First-principles data

Formula	Symmetry	Case	Theory	Remark	Surface energy γ [J/m²]
Y2Ni2Ga	Immm	(100) surface, 8.3 Å film	DFT (PBEsol)	-	1.52
tetragonal Co2ZnSi	P4/mmm	(110) facet, 15.2 Å film	DFT (PBEsol)	-	2.19
tetragonal TiGeO4	I-4m2	(100) facet, 9.3 Å film	HSE06 hybrid DFT	-	0.97
hexagonal CsIrS2	P63/mmc	(11-20) facet, 3.8 Å film	HSE06 hybrid DFT	doubtful: it includes the strain energy of another functional's geometry	0.51